Calculated properties

## cubic Ba4CuNb3O12 (space group Im-3m)
r2SCAN shifted to the HSE06 gap results
long-wavelength refractive index: 2.39
ion-clamped dielectric constant: 5.74
real refractive index (589 nm): 2.64
optical absorption edge at 1 μm⁻¹ (direct transitions only): 1.57 eV
calculated optical absorption onset relative to Eg: 0.33 eV
optical absorption edge at 10 μm⁻¹ (direct transitions only): 2.54 eV

## Au4Zn3 (space group R-3m)
r2SCAN results
ħω_p (intraband, unscreened): 8.23 eV
smallest principal value of unscreened ħω_p: 7.58 eV
−ε1/ε2 at 633 nm: 3.1
solar-weighted absorptance of an optically thick sample: 15 %
fraction of daylight transmitted by a 10-nm-thick film: 37 %
spectral width of the hyperbolic regime: 0.00 eV

## monoclinic NaNb13O33 (space group C2/m)
r2SCAN shifted to the HSE06 gap results
refractive index at 589 nm in a direction 5° from the a axis: 2.17
refractive index nb at 589 nm: 2.23
refractive index at 589 nm nearly normal to the ab plane: 2.26

## cubic RhPdCuAl (space group F-43m)
r2SCAN results
volume-normalized absorption cross section of a small nanosphere in water (400–700 nm): 17 μm²/μm³
volume-normalized absorption cross section of a small nanosphere in water (700–1350 nm): 5.4 μm²/μm³

## rhombohedral Cu9Se8 (space group R3m)
r2SCAN results
DOS at the Fermi level: 0.74 per eV per atom

## tetragonal La2YAg2 (space group P4/mbm)
r2SCAN results
position of the reflectivity dip: 420 nm
R at the reflectance dip: 38 %

## trigonal KNi(SO4)2 (space group P-3)
HSE06 results
calculated smallest direct band-gap energy Eg,dir: 1.21 eV

## tetragonal MgRhGa (space group I4mm)
r2SCAN results
position of the reflectivity dip: 520 nm
R at the reflectance dip: 42 %

## tetragonal Ba2USe2S2 (space group I4/mmm)
r2SCAN+rVV10 results
Ba-site Vzz: -4.77 ×10²¹ V/m²
EFG asymmetry (Ba): 0.00
Ba NQCC (absolute value): 27.2 MHz
highest-frequency Ba NQR line: 13.6 MHz
Se-site Vzz: -6.72 ×10²¹ V/m²
EFG asymmetry (Se): 0.00

## orthorhombic ordered K0.5Na0.5YF4 (space group Pmmm)
r2SCAN results
electron effective mass along b: 0.64 m_e
electron m* (∥ a): 0.75 m_e
me* along c: 0.76 m_e

## monoclinic Y6BiP3S2 (space group C2/m)
r2SCAN results
Y 4d electron count per atom (filled states): 2.0
Bi 6s electron count per atom (filled states): 1.5
normalized first moment of the occupied Bi 6s projected density of states about EF: -11.31 eV
Bi 6p electron count per atom (filled states): 3.8
normalized first moment of the occupied Bi 6p projected density of states about EF: -2.57 eV
P 3p electron count per atom (filled states): 4.0

## tetragonal Ba2La2Sb2O (space group I4/mmm)
r2SCAN+rVV10 results
density of states at the Fermi energy including spin-orbit interaction: 0.68 per eV per atom

## rhombohedral Sc2Zn16Sn (space group R3m)
r2SCAN results
average Bader charge of Sc: 1.52 e
average Bader charge of Zn: -0.17 e
average Bader charge of Sn: -0.35 e

## monoclinic Sc2Zr2O7 (space group C2/m)
r2SCAN results
r2SCAN band gap without spin-orbit coupling: 4.87 eV

## orthorhombic ScMg3Ag (space group Pnma)
r2SCAN results
Sc 3d electron count per atom (filled states): 2.0
normalized first moment of the occupied Sc 3d projected density of states about EF: -0.93 eV
Ag 4d electron count per atom (filled states): 9.9
normalized first moment of the occupied Ag 4d projected density of states about EF: -5.26 eV

## monoclinic Na2CoPt2O6 (space group C2/m)
HSE06 results
calculated smallest direct band-gap energy Eg,dir: 3.24 eV
calculated band gap including spin-orbit coupling: 3.14 eV

## trigonal NaDy(SO4)2·H2O (space group P3121)
HSE06 results
remark: 4f levels left out
calculated band gap: 7.87 eV

## orthorhombic Cu2CoO3 (space group Pmmn)
r2SCAN+U results
average Bader charge of Cu: 1.12 e
average Bader charge of Co: 1.38 e
average Bader charge of O: -1.21 e

## monoclinic KMgNiCl6 (space group C2)
r2SCAN+U+rVV10 results
effective mass of holes at 2° to the a-axis: 6.9 m_e

## hexagonal Er3CoGaS7 (space group P63)
r2SCAN results
remark: 4f levels left out
E_hull: 37 meV per atom
calculated density: 5.92 g/cm³
total mag. moment w/o 4f contribution: 0.00 μB per formula unit

## rhombohedral samarium triformate (space group R3m)
r2SCAN shifted to the HSE06 gap results
remark: 4f levels left out
optical absorption edge at 1 μm⁻¹ (direct transitions only): 6.18 eV
calculated optical absorption onset relative to Eg: 0.21 eV
optical absorption edge at 10 μm⁻¹ (direct transitions only): 7.04 eV
α_direct at λ = 589 nm: 0.00 per μm
ideal solar cell efficiency η (thickness L = 0.5 μm, direct absorption): 0.0 %

## Sc4HfPd5 (space group P4/mmm)
r2SCAN results
calculated band gap including spin-orbit coupling: 0.00 eV

## rhombohedral FrBi(SeO4)2 (space group R-3)
r2SCAN results
Se-site Vzz: -6.14 ×10²¹ V/m²
EFG asymmetry (Se): 0.00

## V5Ru2Ir (space group I4/mmm)
r2SCAN results
Im ε_inter at ħω = 3 eV: 26
Im ε_inter at ħω = 5 eV: 12